| Formula | System | Functional | Remark | Result |
|---|---|---|---|---|
| Si2Cl6 adsorbed on the Si-precovered (2.6 nm⁻²), Ni/Si-terminated (111) surface of NiSi | cell cross-section 1.16 nm^2 | rev-vdW-DF2 | - | intra-adsorbate Cl–Si bond length 2.05 Å; Si-Si bond length of the adsorbed species 2.36 Å |
| cubic rocksalt (B1) AlN with magnesium and zirconium substituting 25% and 25% of the cations, respectively | zero external stress, random alloy modelled by one Al24Mg12Zr12N48 SQS | HSE06 on r2SCAN+rVV10 geometries | the same calculation in r2SCAN+rVV10 missed its lab check | total energy relative to the wurtzite structure 53.7 meV per formula unit |
| amorphous Si3N4, surface groups: 4.3 NH2/nm² + 4.3 NH/nm² | reaction N-H* + Ru(EtCp)(NC4H4) → N-Ru(EtCp)* + pyrrole (Ru(EtCp)(NC4H4) = (ethylcyclopentadienyl)(pyrrolyl)ruthenium) at a full inhibitor layer of acetylacetone (enol) (bound by Hacac + NH2* → C5H7O2* + NH3; 3.4 per nm²), simulation cell cross-section 1.16 nm² | optB88-vdW//r2SCAN+rVV10 | not checked against measurements; from a constrained structure, not a true saddle; its edge-sharing tetrahedra may be unusually reactive; one patch of a glass that a learned potential made; the slab has a lower form | transition-state energy relative to the separated reactants 4.94 eV; ETS − EIS, with the adsorbed state as initial state (IS) 5.83 eV; ΔETS, inhibited minus uninhibited surface, each at its best site 4.89 eV |
| bare Mo(110) | reaction [O]* + MoO2Cl2 → Cl* + [O]MoO2Cl* at a full inhibitor layer of pivalic acid (bound by tBuCOOH → C5H9O* + O* + ½ H2; 2.6 per nm²), 1.54 nm² cell, gas at 10 Pa | transition-state theory on rev-vdW-DF2//r2SCAN+rVV10 | not checked against measurements; from a constrained structure, not a true saddle; the product can fall back, so it assumes a further step that takes 1 s; the top may be a constrained point on the way into the layer; with estimated vibrations | common logarithm of the net per-site reaction rate in s⁻¹ at 250 °C, competition from other reactions ignored -5.8; common logarithm of the net per-site reaction rate in s⁻¹ at 400 °C, competition from other reactions ignored -7.7; common logarithm of the net per-site reaction rate in s⁻¹ at 550 °C, competition from other reactions ignored -8.9 |